Simulation summary

Calculations on Zr4Bi2Sb (space group I-42d) with PBEsol yield a DOS near EF (about ±0.4 eV) of 0.755 states/eV per atom.
Calculations on a Pt-on-Al substitution in beta1-Cu3Al (space group Fm-3m, #225) (1/8 substitution) with r2SCAN yield a DOS near EF (about ±0.4 eV) of 0.256 states/eV per atom.
Calculations on Sc2Pd5PtSi (space group Cm, #8) with N12 yield a DOS near EF (about ±0.4 eV) of 0.393 states/eV per atom.
With optB88-vdW, we obtain for an In-on-Sb substitution in ordered HfSb0.25As0.5P0.25 (space group P-6m2, #187) (1/4 substitution) a DOS near EF (about ±0.4 eV) of 0.383 states/eV per atom.
Calculations on a Bi-on-Sn substitution (3-fold site) in Y3Co2Sn3 (space group P-1, #2) (1/12 substitution) with v2-sregTM yield a DOS near EF (about ±0.4 eV) of 0.679 states/eV per atom.
Calculations on a neutral Mg vacancy (site 1 of 2) in Mg3Pd12Ag (space group P4/mmm) (32-atom cell) with r2SCAN+D3(BJ)-ATM yield a DOS near EF (about ±0.4 eV) of 0.855 states/eV per atom.
Calculations on a Sb-on-Se substitution (site 4 of 7) in Hf3Ta2S3Se7 (space group P3m1, #156) (1/21 substitution) with r2SCAN+D3(BJ) yield a DOS near EF (about ±0.4 eV) of 0.361 states/eV per atom.
Calculations on SnGeCSi5 (space group P222) with PBEsol yield a DOS near EF (about ±0.4 eV) of 0.224 states/eV per atom, a shear modulus (VRH average) of 46.80 GPa, a polycrystalline Young's modulus (Hill) of 120.3 GPa, a largest normal-mode wavenumber at the simulation cell's Brillouin-zone center of 561.2 cm⁻¹, a Poisson's ratio (Hill) of 0.286 and an empirical-model Hv of 7.067 GPa.
Calculations on Pt8PdCu2 (space group C2/m) with PBEsol yield a DOS near EF (about ±0.4 eV) of 1.170 states/eV per atom, a shear modulus (VRH average) of 75.96 GPa, a polycrystalline Young's modulus (Hill) of 207.6 GPa, a Poisson's ratio (Hill) of 0.367, a polycrystalline longitudinal elastic wave velocity vl of 4.375 km/s and a polycrystalline shear wave velocity of 2.007 km/s.
With PBEsol, we obtain for U2Co2Al (space group P4/mbm, #127) a DOS near EF (about ±0.4 eV) of 2.030 states/eV per atom.
Calculations on Al substituting for Rh in Ba3CaRh2O9 (space group P-3m1) (1 in 4) with PBEsol (remark: doubtful) yield a DOS near EF (about ±0.4 eV) of 0.508 states/eV per atom, a total magnetic moment per cell of 7.823 Bohr magnetons and a largest local spin magnetic moment μ_spin of 1.130 Bohr magnetons.
With vdW-DF-cx, we obtain for S substituting for N (next to 1 Cr, 1 Ti and 4 W) in TiWCr2N2 (space group P4mm) (1 in 8) a DOS near EF (about ±0.4 eV) of 0.513 states/eV per atom.
Calculations on neutral Ni on the Pt site in RuPtNiAl3 (space group P4mm, #99) (24-atom host supercell) with SOGGA yield a DOS near EF (about ±0.4 eV) of 0.350 states/eV per atom.
Calculations on an Ag-on-Mn substitution in L10 MnAl (1/16 substitution) with r2SCAN yield a DOS near EF (about ±0.4 eV) of 0.521 states/eV per atom, a spin polarisation in the vicinity of the Fermi level of -34.44 % and a largest local spin magnetic moment μ_spin of 3.105 Bohr magnetons.
With PBEsol, we obtain for a neutral Ba vacancy (8-fold site) in Ba2AlTe4 (space group P21/m) (28-atom cell) (remark: doubtful: the cells may differ in a second way, such as a distortion that only some of them made, so their differences needn't come from the stated change) a DOS near EF (about ±0.4 eV) of 0.479 states/eV per atom.
Calculations on a neutral Y monovacancy (next to 3 Ge and 3 Se) in ordered Y3GeSe1.5S0.5 (space group P-1, #2) (36-atom host supercell) with r2SCAN+SOC yield a DOS near EF (about ±0.4 eV) of 0.241 states/eV per atom.
With PBEsol, we obtain for a C-on-N substitution (site 2 of 6) in ordered Zr0.5Ti0.5N (space group P3m1, #156) (16.7% C substitution) a DOS near EF (about ±0.4 eV) of 0.339 states/eV per atom.
Calculations on a Sn-on-In substitution in SrNi4In2 (space group I4/mcm, #140) (1/8 substitution) with HSE06 yield a DOS near EF (about ±0.4 eV) of 0.538 states/eV per atom.
Calculations on a neutral Sr self-interstitial in SrRhAs (space group P63/mmc, #194) (24-atom host supercell) with HSE06 yield a DOS near EF (about ±0.4 eV) of 0.485 states/eV per atom.
Calculations on CaIrSn3 (space group I4mm, #107) with HSEsol yield a DOS near EF (about ±0.4 eV) of 0.348 states/eV per atom.
With r2SCAN, we obtain for YIrZn (space group Cmcm, #63) a DOS near EF (about ±0.4 eV) of 0.455 states/eV per atom.
With BEEF-vdW, we obtain for a Nb-on-vanadium substitution (next to 8 Ni and 4 V) in V3Ni5 (space group Pbam, #55) (1/12 substitution) a DOS near EF (about ±0.4 eV) of 1.065 states/eV per atom.
With r2SCAN+D3(BJ)-ATM, we obtain for Ga substituting for Si (12-fold site) in Ti10Si7 (space group P-31m) (1 in 14) a DOS near EF (about ±0.4 eV) of 0.702 states/eV per atom.
With HSE06, we obtain for a neutral O vacancy (next to 2 Ta) in Ba3FeTa2O9 (space group P-3m1) (30-atom cell) a DOS near EF (about ±0.4 eV) of 0.035 states/eV per atom, a spin polarisation in the vicinity of the Fermi level of -21.18 %, a total magnetic moment per cell of 7.998 Bohr magnetons and a largest local spin magnetic moment μ_spin of 3.617 Bohr magnetons.
With r2SCAN, we obtain for a neutral Ag self-interstitial in Rb2PdAgF6 (space group I4/mmm, #139) (30-atom host supercell) a DOS near EF (about ±0.4 eV) of 0.201 states/eV per atom.
With r2SCAN, we obtain for a S-on-N substitution (site 1 of 2) in Y5TiN6 (space group C2/m, #12) (1/18 substitution) a DOS near EF (about ±0.4 eV) of 0.209 states/eV per atom.
With HSE06, we obtain for a neutral Sn vacancy in Y2AgSn (space group P4/mmm) (32-atom cell) a DOS near EF (about ±0.4 eV) of 0.666 states/eV per atom.
With r2SCAN+D3(BJ)+SOC, we obtain for Hg substituting for In in L12 Pt3In (space group Pm-3m) (1 in 8) a DOS near EF (about ±0.4 eV) of 0.693 states/eV per atom.
Calculations on Li substituting for Cu in CoCuAl2 (space group Fm-3m) (1 in 8) with HSE06 yield a DOS near EF (about ±0.4 eV) of 0.387 states/eV per atom.
Calculations on a neutral C monovacancy (site 2 of 2) in Hf6C3N2O (space group P-1, #2) (36-atom host supercell) with HSE06 yield a DOS near EF (about ±0.4 eV) of 0.235 states/eV per atom.
With PBEsol, we obtain for La6AuIn2 (space group P-62m, #189) a DOS near EF (about ±0.4 eV) of 1.206 states/eV per atom.
Calculations on V15Co (space group Cmmm, #65) with r2SCAN yield a DOS near EF (about ±0.4 eV) of 1.398 states/eV per atom.